{"formula": "SrIr₂Si₂", "sg": "I4/mmm, No. 139", "xc": "Meep, on r2SCAN", "dense L/S contrast of the mask [%]": 98.0, "mask's best-focus shift between two pitches [nm]": 5.7}
{"formula": "NdMg₅Sb₄", "sg": "P3̄m1, No. 164", "xc": "DFT (r2SCAN)", "electrical resistivity due to phonon scattering at 300 K in the direction of highest conductivity, calculated with r²SCAN [micro-ohm cm]": 40.53}